LAK with a full core hole on r2SCAN geometries run on amorphous InGaZnO4 of low density (4.75 g/cm³), O atom (neighbours Zn at 2.05 Å (which has 4 O), In at 2.17 Å (5 O), In at 2.19 Å (3 O), In at 2.30 Å (6 O); 2.94 Å from the defect) at an O vacancy (charge 0; the missing O was bonded to 2 In and 1 Zn; nearest metals In at 1.8 Å, Zn at 2.2 Å, In at 2.5 Å, Ga at 3.3 Å and In at 3.6 Å), 1 eV broadening, energy scale calibrated to ZnO's measured peak (remark: such values missed their lab check; a learned potential made the glass; includes a lasting rearrangement of the glass) finished: leading-edge position of the O K-edge XAS at σ_abs = 0.25 Mb = 531.07 eV, E_centroid (O K-edge XAS, 528–548 eV) = 538.11 eV, location of the 1st of 4 maxima in the O K-edge absorption cross-section = 533.4 eV, energy position of oxygen K-edge XANES peak 2 of 4 = 535.9 eV, position of the 3rd of 4 oxygen K-edge X-ray absorption peaks = 538.6 eV, O K-edge XANES peak energy (peak 4 of 4) = 541.3 eV
optB88-vdW//r2SCAN+rVV10 run on amorphous SiO2 film surface with an areal OH density of 4.1/nm², reaction [C5H13O2Si]* + Ru(PhEt)(Et-chd) → [C5H13O2Si]Ru(PhEt)* + Et-chd (Ru(PhEt)(Et-chd) = (1-ethyl-1,4-cyclohexadiene)(ethylbenzene)ruthenium) at a full inhibitor layer of trimethoxy(propyl)silane (bound by Si(nPr)(OMe)3 + H* → SiC5H13O2* + CH4O; 2.8 per nm²), 1.45 nm² periodic slab model (remark: not checked against measurements; one patch of a glass that a learned potential made; the slab has a lower form) finished: overall reaction energy, separated reactants to separated products = 2.30 eV
LAK + defect scattering theory run on Ru (P6_3/mmc), yttrium at a substitutional site (YRu) finished: Tr(Δρ_0)/(3c) (c → 0) = 6.76 μΩ cm per at.%
r2SCAN+rVV10 run on clean (001)-oriented monoclinic HfO2 surface, O atom (bonded to Mo) of intact adsorbed MoO2Cl2, coverage = 0.95/nm2 (remark: the surface is metastable, as it has a lower form; partly dissociated, with a bond stretched by over 18%; at best metastable, as a reacted form is lower; a bond of the surface opens) finished: d(O–Mo) = 1.67 angstrom, height above the topmost non-hydrogen atom of the adsorbate-free surface = 2.6 angstrom